Calculated properties

Task: estimate the DFT-LDA result for In5GeS4 (space group I4/m, tetragonal) (lattice fixed to that of Sc5GeS4).
Answer: average DOS within approximately ±0.2 eV of the Fermi level 0.239 states/eV per atom

Task: estimate the PET-OMat-S (machine-learned potential) result for ordered SrNi2Mg1.5Zn1.5 (space group P6/mmm, hexagonal) (remark: without LO-TO splitting).
Answer: highest-frequency Γ mode without LO–TO splitting 375 cm⁻¹